NaAg3HfS4 in P-43m; HSE06 hybrid DFT; E_form -0.9 eV atom⁻¹
Sn4SbTe3 in I4/mmm, (001) surface, slab: large; RPBE; energy of adsorption of OH (GGA-RPBE) 0.52 eV; energy of adsorption of OOH (GGA-RPBE) 3.90 eV; RPBE adsorption energy difference (OH minus OOH) -3.374 eV